1. Ta2SnS6 (C2/m): DFT (PBEsol) (remark: doubtful: it includes the strain energy of another functional's geometry) heat of formation -0.82 eV/atom
2. Hf3AlC (Pm-3m, no. 221): rSCAN heat of formation -0.59 eV/atom
3. YSc2N3 (Immm, no. 71): rev-vdW-DF2 heat of formation -2.08 eV/atom
4. TaWS2Te2, 2D form: r²SCAN+rVV10 (remark: doubtful: it includes the strain energy of another functional's geometry) heat of formation -0.53 eV/atom
5. K2LuCuI6 (Fm-3m, no. 225): vdW-DF2 (remark: doubtful: it includes the strain energy of another functional's geometry) heat of formation -1.55 eV/atom
6. CaMnPBr (P4/mmm, no. 123): DFT (PBEsol) (remark: not the ground state) heat of formation -0.63 eV/atom
7. ordered YMg1.5Cd2.5 (Amm2, no. 38): DFT (PBEsol) heat of formation -0.10 eV/atom
8. Sr4GeBr4 (P-43m, no. 215): PBE+D3(BJ) heat of formation -1.53 eV/atom
9. PtPdGeSi (Cc, no. 9): DFT (PBE) (remark: doubtful: it includes the strain energy of another functional's geometry) heat of formation -0.52 eV/atom
10. ScSbSe2Te, 2D form: MACE-MPA-0 (machine-learned potential) heat of formation -0.85 eV/atom
11. WReS2Se2 (P-6m2): optB88-vdW heat of formation -0.48 eV/atom
12. Mg2ZnSSe2 (I-4m2): DFT (PBE) heat of formation -1.12 eV/atom
13. PbGeSeS3 (P1): DFT (PBEsol) heat of formation -0.15 eV/atom
14. ZrMoN2 (P-3m1): optB86b-vdW (remark: doubtful: it includes the strain energy of another functional's geometry) heat of formation -1.06 eV/atom
15. Mn2PtNi (Cmmm, no. 65): DFT (PBE) (remark: doubtful: it includes the strain energy of another functional's geometry) heat of formation -0.17 eV/atom
16. ordered Sn0.5Ge0.25Si0.25 (R3m, no. 160): r²SCAN+rVV10 heat of formation 0.20 eV/atom
17. IrCo3Si4 (R3, no. 146): DFT-LDA heat of formation -0.71 eV/atom
18. ordered In0.5Sc0.5N (P3m1, no. 156): DFT (PBE) (remark: doubtful: it includes the strain energy of another functional's geometry) heat of formation -0.77 eV/atom
19. Ga3As2Bi (I-4m2): r2SCAN meta-GGA heat of formation -0.26 eV/atom
20. MoNbS4 (Cmmm, no. 65): DFT (PBE) heat of formation -0.77 eV/atom
21. RbInNi2F10 (Pmma): PBE+U heat of formation -2.27 eV/atom
22. Eu2Zn2P3 (C2/m, no. 12): PBE+U heat of formation -0.83 eV/atom
23. rock-salt LiBr (Fm-3m): PET-OMAD-S+D3(BJ) (machine-learned potential) heat of formation -1.80 eV/atom; vs experiment: formation enthalpy = -350.2 kJ/mol (298 K)
24. TaWNb2P4 (Amm2, no. 38): revTPSS (remark: doubtful: it includes the strain energy of another functional's geometry) heat of formation -0.89 eV/atom